Within r2SCAN0, Au$_2$GeO$_3$ in Cc is found to have a calculated energy band gap of 2.54 eV.

Within RPA@r2SCAN, tungsten aluminum oxide (WAlO$_4$) in Cmmm is found to have a ΔE vs. P21/c order of -83.58 meV/atom.

the Ti-Mo-Al compound TiMo$_4$Al in C2/m (-0.75% strain applied along the [001] axis) was studied in BEEF-vdW, where its mean density of states in a window of roughly ±0.2 eV centred on E$_F$ equals 0.822 states/eV per atom.

Within DFT (r2SCAN), anatase (TiO$_2$) (shear strain of +0.75% between the [001] and [110] directions) is found to have a calculated E$_g$ (direct) of 2.876 eV. As measured, unstrained TiO2 (anatase, I41/amd) has a smallest direct gap of 3.5 eV.

the Nb-Pt-Sn compound NbPt$_6$Sn in P4/mmm was studied in SCAN+rVV10, where its V/N equals 15.5 Å^3/atom.

Within SevenNet-0 (machine-learned potential), the Co-Fe compound Co$_5$Fe$_2$ in C2/m is found to have a shear modulus (VRH average) of 49.38 GPa, a Young's modulus E in the Hill approximation of 135.0 GPa, a Hill-averaged Poisson ratio of 0.367, an isotropic aggregate V$_P$ of 5.186 km s⁻¹, a v$_t$ (polycrystal) of 2.377 km s⁻¹ and a θ$_D$ from elastic constants of 358.3 K.

lithium silver fluoride (Li$_2$AgF$_3$) in P$\bar{3}$m1 (at p = 3 GPa) was studied in DFT (r2SCAN), where its V/N equals 9.5 Å^3/atom.

Mn3Fe4Co in P2/m was studied in DFT-PBEsol, where its shortest Co nearest-neighbour distance equals 2.397 Å and its longest Co bond length in the first coordination shell equals 2.434 Å.